DFT results

We ran HSE06 ΔSCF on r²SCAN geometries on an In atom (neighbours O at 2.02, 2.11 and 2.21 Å; H at 1.75 Å; nearest metal In at 3.19 Å; 1.75 Å from the defect) at an O vacancy holding one H (charge -1; as H on metal; the missing O was bonded to 3 In and 1 Ga; nearest metals In at 2.2 Å, In at 2.2 Å, Ga at 2.6 Å, In at 2.9 Å and In at 3.0 Å) in amorphous In-Ga-Zn oxide (In:Ga:Zn = 4:1:1) (remark: not checked against measurements; a learned potential made the glass; metals trap two of the electrons, and in HSE06 such forms are almost never as stable as charge +1; includes a lasting rearrangement of the glass; without the cell's charged background, about 0.2 eV higher per unit of positive charge) and found that its core-level In 3d binding-energy shift (relative to its element's mean in the defect-free film) is 0.23 eV. When Mo(CO)6 adsorbed on (2×1)-reconstructed Si(100) with each dimer capped by one OH and one H (OH groups all on the same side of the row) (1.18 nm² supercell) is calculated with transition-state theory on ωB97M-V//r²SCAN+rVV10 (remark: not checked against measurements), the log10 of the rate constant of molecular desorption in s⁻¹ (150 °C) is 11.3 and the log10 of the rate constant of molecular desorption in s⁻¹ (250 °C) is 12.4. When calcium incorporated on the indium sublattice (CaIn) in ZnInGaO4 in R3m (ordered cell, q = -1, no phonon-electron scattering, n_def = 1e20 cm⁻³, isotropic average) is calculated with PBEsol (partly with r²SCAN force constants) + T-matrix and Boltzmann transport (remark: the same calculation in r2SCAN missed its lab check on dopants that give free carriers; the defect's scattering is probably a little low; the real, disordered material conducts heat much less well), the lattice thermal conductivity at 300 K (free paths limited by boundaries to 20 nm) is 5.18 W/(m K), the lattice thermal conductivity at 300 K (free paths limited by boundaries to 100 nm) is 9.10 W/(m K) and the lattice thermal conductivity at 300 K (free paths limited by boundaries to 1000 nm) is 15.3 W/(m K). When m-phase HfO2 (P21/c) with a cerium content of 3.12% of all cations (fully relaxed, single Hf31CeO64 SQS) is calculated with r2SCAN (remark: not checked against measurements), the energy relative to the polar Pca21 phase is -53.9 meV per formula unit. When the gas-phase dissociation Ru(allyl)Cl(CO)2 → Ru(allyl)Cl(CO) + CO is calculated with PBE0-D3(BJ)//ωB97X-D3(BJ) (remark: not checked against measurements), the bond dissociation energy at 0 K is 1.24 eV. When interstitial Ca in β-Si3N4 in P63/m (in the lowest form on its migration path) is calculated with r2SCAN (remark: not checked against measurements), the lowest principal value of the elastic dipole (positive if it expands the crystal) (charge +2, Fermi level at the valence band top) is -2.5 eV, the middle principal value of the elastic dipole (positive if it expands the crystal) (charge +2, Fermi level at the valence band top) is 11.9 eV and the highest principal value of the elastic dipole (positive if it expands the crystal) (charge +2, Fermi level at the valence band top) is 11.9 eV. When an O atom (bonded to 1 In and 2 Ga; 3.65 Å from the defect) at interstitial H (charge +1; as a hydroxyl; nearest metals Ga at 2.5 Å, Zn at 2.7 Å, In at 2.8 Å, Ga at 3.4 Å and Ga at 3.4 Å) in amorphous oxide with a metal composition of In:Ga:Zn = 1:3:2 is calculated with r2SCAN (remark: such values missed their lab check; a learned potential made the glass), the quadrupole coupling C_Q of ¹⁷O is 6.06 MHz and the field-gradient asymmetry η is 0.26. When the reaction O-H* + Hf(NMe2)4 → O-Hf(NMe2)3* + HNMe2 (Hf(NMe2)4 = tetrakis(dimethylamido)hafnium) at a full inhibitor layer of trimethoxy(propyl)silane (bound by Si(nPr)(OMe)3 + H* → SiC5H13O2* + CH4O; 1.6 per nm²), less one molecule per cell, on a-Ta2O5 (4.7 OH/nm²) (at a gas pressure of 10 Pa, in a 1.27 nm² simulation cell) is calculated with transition-state theory on optB88-vdW//r²SCAN+rVV10 (remark: not checked against measurements; a higher saddle may lie on the way; an unconfirmed saddle; one patch of a glass that a learned potential made; the slab has a lower form; with estimated vibrations), the log10 of the reverse rate constant in s⁻¹ (250 °C) is -0.8 and the log10 of the reaction probability per collision (250 °C) is 0.0. We ran HSE06-D3(BJ)//r²SCAN+rVV10 with a CCSD(T) cluster correction on the etch step (*O)2SiF2 + HCl(g) → (*O)SiClF2 + *OH (HCl breaking the Si-O back bond; once the site has reacted with 1 HF) on amorphous SiO2 with a free OH density of 1.4 nm⁻² (Si center, neighbors before reaction F (1.58 Å), F (1.58 Å), O (1.59 Å) and O (1.60 Å), scission of the 1.60 Å bond, 1.45 nm² cell) (remark: not checked against measurements; one patch of a glass that a learned potential made; one site of one small amorphous model; the surface is metastable, as it has a lower form) and found that its adsorption energy before reaction (negative if bound) is -0.33 eV and its reaction energy (from the separated reactants to the product) is 0.27 eV. When silicon incorporated on the oxygen sublattice (SiO) in ordered Hf0.5Zr0.5O2 in P2_1 (ordered alloy, Wyckoff position 2a, neighbors: 2 Zr + 1 Hf + 1 O, mean distance 2.21 Å) is calculated with r²SCAN with HSE06 band edges (remark: an unsure finite-size correction; the host's gap may be too narrow), the transition level above valence band (+6/+2) is 3.44 eV and the transition level below conduction band (+6/+2) is 2.27 eV. When the reaction CH2C(C)CH* + O* → CH2C(C)C* + OH* on the Ru(10-15) surface is calculated with rev-vdW-DF2 (remark: not checked against measurements), the reaction energy (each species adsorbed separately) is 0.28 eV. When one impact of a neutral 15 eV Ar atom on bare W(110) (incident along the normal, aimed at a point 0.1 Å from the highest W atom, on a line that passes 0.10 Å from W at the top and 1.48 Å from W 2.1 Å below the top, slab at 0 K, at the moment of the greatest force on the projectile) is calculated with RPBE on r²SCAN geometries (remark: not checked against measurements; one trajectory, not a mean), the potential energy (relative to the slab at rest and the projectile far away) is 13.64 eV. When COOH* → CO2* + H* on Mo(110) is calculated with harmonic transition-state theory on RPBE//rev-vdW-DF2, the log10 of the forward rate constant in s⁻¹ (200 °C) is 5.8, the log10 of the forward rate constant in s⁻¹ (300 °C) is 7.0, the log10 of the forward rate constant in s⁻¹ (400 °C) is 7.9 and the log10 of the backward rate constant in s⁻¹ (300 °C, per site at unit coverages) is 0.6. When an O atom (bonded to 3 In and 1 Zn; 3.10 Å from the defect) at an O vacancy (charge +2; the missing O was bonded to 2 In, 1 Ga and 1 Zn; nearest metals In at 2.0 Å, Zn at 2.3 Å, Ga at 2.3 Å, In at 2.7 Å and In at 3.4 Å) in amorphous In-Ga-Zn oxide (In:Ga:Zn = 4:2:3) is calculated with r2SCAN (remark: not checked against measurements; a learned potential made the glass; the structure isn't a minimum in HSE06; without the cell's charged background, about 0.2 eV higher per unit of positive charge; with the core hole its sign may differ), the initial-state O 1s binding-energy shift (relative to its element's mean in the defect-free film) is 0.50 eV and the initial-state O 1s binding-energy shift (relative to the same atom without the defect) is -0.01 eV. When ruthenium at an interstitial site (Ru_{i}) in monoclinic HfO2 (spin state with total moment 2 μB for defect charge +2 and 1 μB for defect charge +1) is calculated with HISS (remark: the spin is unsure; the host also self-traps holes; such values missed their lab check), the vertical emission energy if radiative (hole capture at charge +1) is 2.39 eV and the vertical photoionization energy (hole release from charge +2) is 4.26 eV. We ran transition-state theory on optB88-vdW//r²SCAN+rVV10 on the reaction O-H* + Ru(EtCp)(NC4H4) → O-Ru(EtCp)* + pyrrole (Ru(EtCp)(NC4H4) = (ethylcyclopentadienyl)(pyrrolyl)ruthenium) on Cu2O(100) with 5.6 bridging OH/nm² (model of native copper oxide) (at a gas pressure of 10 Pa, in a 1.43 nm² simulation cell) (remark: r2SCAN+rVV10 missed its lab check on sticking probabilities; a higher saddle may lie on the way) and found that its Arrhenius activation energy of the reaction from the adsorbed state (250 °C) is 1.27 eV, its log10 of the rate constant of the reaction from the adsorbed state in s⁻¹ (250 °C) is 0.5, its log10 of the reverse rate constant in s⁻¹ (250 °C) is 10.4 and its log10 of the reaction probability per collision (250 °C) is -6.8. When Ta2Si in I4/mcm (r2SCAN structure) is calculated with r²SCAN + Boltzmann transport with a constant relaxation time (remark: this method missed its lab check on Hall coefficients for a constant mean free path), the ordinary weak-field Hall coefficient at 295 K (negative if electron-like) (field along a) is -3.17 ×10⁻¹⁰ m³/C, the ordinary weak-field Hall coefficient at 295 K (negative if electron-like) (field along c) is -9.68 ×10⁻¹⁰ m³/C and the ordinary weak-field Hall coefficient at 295 K (negative if electron-like) (averaged over directions) is -5.34 ×10⁻¹⁰ m³/C. When the reaction Li(NMe3)* + F* → Li vacancy + LiF(NMe3)(g) at a top Li atom (originally bonded to 5 F) on LiF(100) (1.18 nm² surface cell) is calculated with ωB97M-V//r²SCAN+rVV10 (remark: not checked against measurements), the desorption energy of the etch product is 3.76 eV. When a Ga atom (bonded to 4 O; 3.76 Å from the defect) at an O vacancy holding one H (charge -1; as H on metal; the missing O was bonded to 3 Ga; nearest metals Ga at 1.6 Å, Ga at 1.8 Å, Ga at 2.1 Å, Ga at 3.4 Å and Ga at 3.4 Å) in gallium zinc oxide (amorphous, 5 Ga per 1 Zn) is calculated with HSE06 on r²SCAN geometries (remark: such values missed their lab check; a learned potential made the glass; metals trap two of the electrons, and in HSE06 such forms are almost never as stable as charge +1), the quadrupole coupling C_Q of ⁷¹Ga is 22.2 MHz. We ran HSE06 on phosphorus incorporated on the oxygen sublattice (PO) in MgO (charge +1, spin 1, about D3d symmetry, nucleus: P with 6 Mg at 2.35 Å, part of the defect and with the most spin) (remark: the isotropic part lacks core polarization) and found that its isotropic ³¹P hyperfine coupling a is -4.33 MHz and its axial ³¹P hyperfine coupling b (A∥ = a + 2b) is -133 MHz. When SiH2(NMe2)2 adsorbed on bare RuAl(110) (coverage 1.00 per nm², intact) is calculated with r²SCAN+rVV10 (remark: at best metastable, as a reacted form is lower in r2SCAN+rVV10), the deformation energy of the surface is 0.37 eV, the deformation energy of the adsorbate is 3.11 eV, the interaction energy of the deformed adsorbate and surface is -5.41 eV and the nonlocal dispersion term of the adsorption energy is -0.76 eV. When an In atom (bonded to 6 O; 2.79 Å from the defect) at interstitial H (charge +1; as a hydroxyl; nearest metals Zn at 2.5 Å, In at 2.6 Å, Ga at 2.7 Å, In at 2.8 Å and Zn at 2.9 Å) in amorphous In-Ga-Zn oxide (In:Ga:Zn = 1:1:4) is calculated with r2SCAN (remark: such values missed their lab check, which had only other elements; a learned potential made the glass; the sign means little, as η is near 1), the quadrupole coupling C_Q of ¹¹⁵In is 159 MHz and the field-gradient asymmetry η is 0.99. We ran ωB97X-D3(BJ) on gaseous SnMe3(CH2SiMe3)⁺ (doublet, cation of: trimethyl(trimethylsilylmethyl)tin) and found that its Hirshfeld charge on the Sn atom is 0.62 e, its least positive Hirshfeld charge on one methyl ligand is -0.02 e, its most positive Hirshfeld charge on one methyl ligand is 0.00 e, its Hirshfeld charge on the trimethylsilylmethyl ligand is 0.41 e, its Hirshfeld spin population on the Sn atom is 0.14 and its lowest Hirshfeld spin population on one methyl ligand is 0.01. We ran ωB97M-V//ωB97X-D3(BJ) on the unimolecular decomposition of CF2BrCF2Br to 2 CF2Br in the gas phase (parent molecule: 1,2-dibromotetrafluoroethane) (remark: not checked against measurements) and found that its bond dissociation energy at 0 K is 3.79 eV. When CH2CCHCCH* dissociation to CH2CCHCC* + H* on the RhAl(110) surface exposing both Al and Rh is calculated with RPBE//rev-vdW-DF2, the activation barrier from the adsorbed reactant is 1.21 eV and the energy of the transition state relative to the gas-phase reactant is -0.67 eV. When a 2-atom Ni cluster on monolayer WSe2 (lowest flat-lying form) is calculated with r²SCAN+rVV10 (remark: an atom lies within the surface; the flat form isn't level), the shortest Ni-Ni distance within the cluster is 2.41 Å, the shortest distance to a surface Se atom is 2.21 Å, the net Bader charge on the cluster is 0.02 e, the net Hirshfeld spin moment on the cluster is 0.0 μB and the adhesion energy against the free cluster frozen in this shape (positive if bound) is 3.41 eV. We ran rev-vdW-DF2//r²SCAN+rVV10 on BCl3 adsorbed on bare GaN(10-10) (coverage 1.01 per nm², reacted: split into BCl2 (on N) and Cl (on Ga), 1 B-Cl bond opened) (remark: not checked against measurements; other products may be lower) and found that its reactive adsorption energy from the gas (negative if exothermic) is -2.94 eV. When the aqueous conversion of [Ce(HO2)2(OH)(H2O)4] (roughly square antiprismatic, doublet, ligand bound by 2 O and 1 OH, protonated at O and coordinated O) to [Ce(HO2)2(OH)(H2O)2] (pentagonal bipyramidal, doublet, ligand bound by 2 O and 2 OH, protonated at coordinated O ×2) (balanced by liquid water; ligand, in any protonation state: peroxide) is calculated with ωB97M-V/SMD//B3LYP-D4 with no outer waters (remark: not checked against measurements), the standard Gibbs energy change at 25 °C is -21.6 kJ/mol. When the aqueous reaction Zn(OH)(H2O)2-OZn(OH)(H2O)2 + HF (Zn-O scission, cluster model of In, Ga, Zn or Sn oxide, e.g. IGZO, ITO) (plus 3 explicit H2O, etchant conc. 1 M, route beginning with attachment of the incoming group to the metal) is calculated with ωB97M-V/SMD//B3LYP-D4 (remark: this method missed its lab check; the change with temperature is unreliable; the metal has fewer neighbors than in many solids, so may react far more easily than its film; the metal may hold too few waters; ωB97M-V's barriers on metals are below measured ones; forms with a further bridge, which can be much lower, were left out), the Gibbs energy barrier at 80 °C (largest rise from the reactants or any minimum reached first) is 31.0 kJ/mol and the log10 of the Eyring rate per bond in s⁻¹ (80 °C, 1 mol/L of etchant) is 8.3. When the reaction CH2CHCHC* → CHCHCHC* + H* on Si-terminated CoSi2(111) is calculated with harmonic transition-state theory on RPBE//rev-vdW-DF2, the log10 of the forward rate constant in s⁻¹ (200 °C) is 7.3, the log10 of the forward rate constant in s⁻¹ (300 °C) is 8.3, the log10 of the forward rate constant in s⁻¹ (400 °C) is 9.0 and the log10 of the backward rate constant in s⁻¹ (300 °C, per site at unit coverages) is 7.7. When an In atom (with a share of the trapped electrons; neighbours O at 2.16, 2.17, 2.20 and 2.25 Å; H at 2.32 Å; nearest metal In at 2.88 Å; 2.04 Å from the defect) at an O vacancy holding one H (charge -1; as H on metal; the missing O was bonded to 2 In, 1 Ga and 1 Zn; nearest metals Zn at 1.9 Å, In at 2.0 Å, In at 2.5 Å, Ga at 2.6 Å and Zn at 3.2 Å) in amorphous oxide with a metal composition of In:Ga:Zn = 2:1:2 is calculated with HSE06 on r²SCAN geometries (remark: such values missed their lab check, which had only other elements; a learned potential made the glass; metals trap two of the electrons, and in HSE06 such forms are almost never as stable as charge +1), the quadrupole coupling C_Q of ¹¹⁵In is 266 MHz and the field-gradient asymmetry η is 0.38. When scandium incorporated on the gallium sublattice (ScGa) in monoclinic Ga2O3 (octahedral Ga site, neutral charge state, defect concentration 1 × 10²⁰ cm⁻³, lattice parameters b < c < a) is calculated with HSE06 (partly with r²SCAN force constants) + T-matrix and Boltzmann transport (remark: the same calculation in r2SCAN missed its lab check), the lattice thermal conductivity at 300 K (along a) is 12.0 W/(m K), the lattice thermal conductivity at 300 K (along b) is 19.3 W/(m K) and the lattice thermal conductivity at 300 K (perpendicular to a and b) is 16.1 W/(m K).